Calculations on La2Cu7AgSi4 in Cm with DFT-r2SCAN yield an average distance between Ag and its 2 nearest neighbours of 2.562 Å and an average distance between Cu and its 2 nearest neighbours of 2.388 Å.
Calculations on AgAuTa2S6 in C2/m with DFT-r2SCAN yield an average distance between Ag and its 2 nearest neighbours of 2.488 Å and an average distance between Au and its 2 nearest neighbours of 2.332 Å.
Calculations on Cu5AgO2 in Cm with DFT-r2SCAN yield an average distance between Ag and its 2 nearest neighbours of 2.629 Å and an average distance between Cu and its 2 nearest neighbours of 2.041 Å.
With DFT-HSE06, we obtain for NaAg11Sb4O16 in P2 an average distance between Ag and its 2 nearest neighbours of 2.315 Å and an average distance between Na and its 2 nearest neighbours of 2.403 Å.